According to DFT (r2SCAN), La$_4$RhH$_8$ [Pm-3m] has a crystallographic density D$_x$ of 5.65 g/cm³, an energy relative to the most stable decomposition products of 144 meV atom⁻¹, a cohesion energy of 3.65 eV per atom and an electronic density of states at the Fermi level N(E$_F$) of 0.27 per eV per atom.
At the DFT (r2SCAN) level, ZnGa$_2$TiO$_6$ [Imm2] shows a crystallographic density D$_x$ of 5.37 g/cm³, an energy relative to the most stable decomposition products of 45 meV atom⁻¹ and a cohesion energy of 5.25 eV per atom.
At the r²SCAN+rVV10 level, BiAl2O5 [P21, monoclinic] shows a crystallographic density D$_x$ of 6.43 g/cm³, an energy relative to the most stable decomposition products of 159 meV atom⁻¹ and a cohesion energy of 5.43 eV per atom.
According to DFT (r2SCAN), PtIn$_3$ [Immm] has a crystallographic density D$_x$ of 9.49 g/cm³, an energy relative to the most stable decomposition products of 28 meV atom⁻¹, a cohesion energy of 3.64 eV per atom and an electronic density of states at the Fermi level N(E$_F$) of 0.32 per eV per atom.
According to DFT (r2SCAN), Fe$_3$Ni$_2$Cu$_3$ [P4mm] has a crystallographic density D$_x$ of 8.61 g/cm³, an energy relative to the most stable decomposition products of 97 meV atom⁻¹, a cohesion energy of 4.33 eV per atom and an electronic density of states at the Fermi level N(E$_F$) of 0.76 per eV per atom.
At the r²SCAN+U level, Li$_3$Cu$_3$MgNiO$_8$ [R-3m] shows a crystallographic density D$_x$ of 5.01 g/cm³.
At the r²SCAN+U+rVV10 level, MnRhO$_2$(SeO$_3$) [Pmma] shows a crystallographic density D$_x$ of 5.02 g/cm³, an energy relative to the most stable decomposition products of 226 meV atom⁻¹ and an electronic density of states at the Fermi level N(E$_F$) of 0.20 per eV per atom.
At the DFT (r2SCAN) level, MgMoO [Cm] (no spin) shows a crystallographic density D$_x$ of 6.52 g/cm³, a cohesion energy of 5.20 eV per atom and an electronic density of states at the Fermi level N(E$_F$) of 0.268 per eV per atom.
At the DFT (r2SCAN) level, NaBaGeTaO$_6$ [F-43m] shows a crystallographic density D$_x$ of 7.10 g/cm³, an energy relative to the most stable decomposition products of 76 meV atom⁻¹ and a cohesion energy of 5.82 eV per atom.
According to r²SCAN+rVV10, Cu3SF [I-4] has a crystallographic density D$_x$ of 5.87 g/cm³, an energy relative to the most stable decomposition products of 87 meV atom⁻¹, a cohesion energy of 3.87 eV per atom and an electronic density of states at the Fermi level N(E$_F$) of 0.02 per eV per atom.
At the DFT (r2SCAN) level, LaMoN$_3$ [Pna2$_1$] shows a crystallographic density D$_x$ of 6.65 g/cm³, an energy relative to the most stable decomposition products of 98 meV atom⁻¹ and a cohesion energy of 5.79 eV per atom.
At the DFT (r2SCAN) level, Cu$_6$FeO$_8$ [Fm-3m] shows a crystallographic density D$_x$ of 5.10 g/cm³, an energy relative to the most stable decomposition products of 57 meV atom⁻¹, a cohesion energy of 4.23 eV per atom and an electronic density of states at the Fermi level N(E$_F$) of 0.07 per eV per atom.
According to DFT (r2SCAN), CaPd$_3$ [P6$_3$/mmc] has a crystallographic density D$_x$ of 8.62 g/cm³, an energy relative to the most stable decomposition products of 89 meV atom⁻¹, a cohesion energy of 4.08 eV per atom and an electronic density of states at the Fermi level N(E$_F$) of 0.85 per eV per atom.
At the DFT (r2SCAN) level, Mo2Mn6C3 [P-3m1] shows a crystallographic density D$_x$ of 6.80 g/cm³, a cohesion energy of 4.90 eV per atom and an electronic density of states at the Fermi level N(E$_F$) of 0.472 per eV per atom.
According to DFT (r2SCAN), Co$_7$Ge [Im-3m] has a crystallographic density D$_x$ of 8.90 g/cm³, a cohesion energy of 4.60 eV per atom and an electronic density of states at the Fermi level N(E$_F$) of 0.77 per eV per atom.
At the DFT (r2SCAN) level, Mg$_2$MoO$_5$ [P2$_1$/m] shows a crystallographic density D$_x$ of 3.91 g/cm³, an energy relative to the most stable decomposition products of 93 meV atom⁻¹ and a cohesion energy of 5.43 eV per atom.
At the DFT (r2SCAN) level, FeCo$_5$Pd$_2$N$_2$ [I4/mmm] shows a crystallographic density D$_x$ of 8.96 g/cm³, an energy relative to the most stable decomposition products of 11 meV atom⁻¹, a cohesion energy of 4.66 eV per atom and an electronic density of states at the Fermi level N(E$_F$) of 0.78 per eV per atom.
According to DFT (r2SCAN), InTaN [P-3] has a crystallographic density D$_x$ of 10.59 g/cm³, an energy relative to the most stable decomposition products of 138 meV atom⁻¹, a cohesion energy of 5.82 eV per atom and an electronic density of states at the Fermi level N(E$_F$) of 0.33 per eV per atom.
At the r²SCAN+rVV10 level, GaSiAsO5 [P21/c] shows a crystallographic density D$_x$ of 3.82 g/cm³, an energy relative to the most stable decomposition products of 86 meV atom⁻¹ and a cohesion energy of 5.28 eV per atom.
According to DFT (r2SCAN), ScGaO$_2$ [R-3m] has a crystallographic density D$_x$ of 4.66 g/cm³, an energy relative to the most stable decomposition products of 249 meV atom⁻¹, a cohesion energy of 5.74 eV per atom and an electronic density of states at the Fermi level N(E$_F$) of 0.09 per eV per atom.
According to DFT (r2SCAN), Zn2MoO5 [P21/c] has a crystallographic density D$_x$ of 4.53 g/cm³, an energy relative to the most stable decomposition products of 68 meV atom⁻¹ and a cohesion energy of 4.68 eV per atom.
At the DFT (r2SCAN) level, Ba$_3$FeWN$_5$ [Pnma] shows a crystallographic density D$_x$ of 6.51 g/cm³, an energy relative to the most stable decomposition products of -31 meV atom⁻¹ and a cohesion energy of 5.24 eV per atom.
At the r²SCAN+rVV10 level, WO$_3$(N$_2$O$_4$) [P-1] shows a crystallographic density D$_x$ of 4.12 g/cm³, an energy relative to the most stable decomposition products of 25 meV atom⁻¹ and a cohesion energy of 4.84 eV per atom.
At the r²SCAN+rVV10 level, VS [P63/mmc] shows a crystallographic density D$_x$ of 4.46 g/cm³ and a cohesion energy of 5.34 eV per atom. Experiment gives it a density of 4.89 g/cm³ (hexagonal, theoretical density).